When the etch step (*Ge)SiF3 + F2(g) → *GeF + SiF4(g) (F2 breaking the last Si-Ge back bond; once the site has reacted with 2 F2; Ge in place of three of the site's Si neighbours) on dimer-reconstructed Si(100)-(2×1) surface with each dimer atom capped by one F (lateral cell area of 1.18 nm²) is calculated with r²SCAN+rVV10, the ZPVE correction to the adsorption energy before reaction is 0.02 eV and the zero-point vibrational energy correction to the overall reaction energy, separated reactants to separated products is 0.05 eV.
When the etch step *Al + *OH + HCl(g) → *Al-Cl + H2O(g) (HCl turning OH into H2O) on OH-terminated a-Al2O3, 7.2 OH/nm² (lateral cell area of 1.11 nm²) is calculated with r²SCAN+rVV10 (remark: one patch of a glass that a learned potential made; other bonds change too; the surface is metastable, as it has a lower form), the ZPVE correction to the adsorption energy before reaction is 0.07 eV.
We ran r²SCAN+rVV10 on the reaction SiHCl3(g) → SiHCl2* + Cl* (dissociative adsorption; SiHCl2 goes to the C atom and Cl to the Si atom) at an atom of a step's edge and a top atom bonded to it (bare C and bare Si) on otherwise H-covered 4H-SiC(0001) with bilayer steps (2.62 nm² cell) and found that its change in zero-point energy on adsorption, before reaction is 0.02 eV and its zero-point vibrational contribution to the energy of reaction, with the separated reactants as the zero of energy and the product as the final state is 0.07 eV.
When the reaction S-H* + SiMe3(NMe2) → S-SiMe3* + HNMe2 (first ligand exchange) on Ge(100)-(2×1), with one SH and one H on each dimer, and every SH on the same side of the row (1.28 nm² cell) is calculated with r²SCAN+rVV10, the change in zero-point energy on adsorption, before reaction is 0.00 eV and the zero-point vibrational energy (ZPVE) correction to the reaction energy between separated reactants and separated products is 0.12 eV.
When the ligand transfer F* + AlCl(CH3)2 → CH3* + AlFCl(CH3), which hands CH3 to a top Al atom (originally bonded to 6 F) on (01-12) surface of α-AlF3 at its hexacoordinate site (lateral cell area of 1.92 nm²) is calculated with r²SCAN+rVV10, the ZPVE correction to the adsorption energy before reaction is 0.06 eV and the zero-point vibrational energy correction to the overall reaction energy, separated reactants to separated products is 0.00 eV.
When the etch step HF(g) → F (on 1 Zr) + H (on 1 O) (HF splitting its H-F bond, starting over Zr and O) on clean (-111) facet of m-ZrO2 (lateral cell area of 1.33 nm²) is calculated with r²SCAN+rVV10, the ZPVE correction to the adsorption energy before reaction is 0.07 eV and the difference in zero-point vibrational energy between the product and the separated reactants is 0.11 eV.
We ran r²SCAN+rVV10 on the reaction SiMe3(NMe2) → SiMe3* + NMe2* (dissociative adsorption) on bare β-phase Si3N4 (0001) surface (1.50 nm² slab cell) and found that its change in zero-point energy on adsorption, before reaction is 0.00 eV and its zero-point vibrational contribution to the energy of reaction, with the separated reactants as the zero of energy and the product as the final state is 0.01 eV.
We ran r²SCAN+rVV10 on the etch step (*O)2Si(OH)2 + HCl(g) → (*O)2SiCl(OH) + H2O(g) (HCl replacing OH) on α-quartz SiO2(0001) with 9.7 geminal silanols per nm² (1.44 nm² cell) and found that its ZPVE correction to the adsorption energy before reaction is 0.05 eV and its zero-point vibrational energy correction to the overall reaction energy, separated reactants to separated products is 0.03 eV.
When the etch step Cl2(g) → 2 Cl (each on 1 Ir) (Cl2 breaking its Cl-Cl bond) on pristine IrO2(110) surface (lateral cell area of 1.20 nm²) is calculated with r²SCAN+rVV10, the ZPVE correction to the adsorption energy before reaction is 0.04 eV and the difference in zero-point vibrational energy between the product and the separated reactants is 0.06 eV.
We ran r²SCAN+rVV10 on the reaction O-H* + Si(nPr)Cl3 → O-Si(nPr)Cl2* + HCl (first ligand exchange) on hydroxylated (-111) surface of monoclinic HfO2, bearing 2.3 terminal and 2.3 bridging OH groups per square nanometre (1.31 nm² slab cell) (remark: that state lies past the path's highest saddle) and found that its change in zero-point energy on adsorption, before reaction is 0.04 eV.
We ran r²SCAN+rVV10 on the reaction O-GaMe2* + H2O → O-GaMe(OH)* + CH4 (co-reactant's ligand exchange; following O-H* + GaMe3 → O-GaMe2* + CH4; the grafted Ga is bonded to two O of the surface) on OH-covered a-InGaZnO4 with 6.9 OH nm⁻² (1.16 nm² slab cell) (remark: one patch of a glass that a learned potential made) and found that its change in zero-point energy on adsorption, before reaction is 0.11 eV.
We ran r²SCAN+rVV10 on the reaction O-ZnEt* + N2O → O-Zn(OEt)* + N2 (oxidant's insertion; following O-H* + ZnEt2 → O-ZnEt* + C2H6; the grafted Zn is bonded to one O and one OH of the surface) on hydroxylated wurtzite ZnO(0001) with 5.6 bridging OH/nm² (1.08 nm² slab cell) (remark: the polar slab has an unscreened field) and found that its change in zero-point energy on adsorption, before reaction is 0.03 eV and its zero-point vibrational energy (ZPVE) correction to the reaction energy between separated reactants and separated products is 0.00 eV.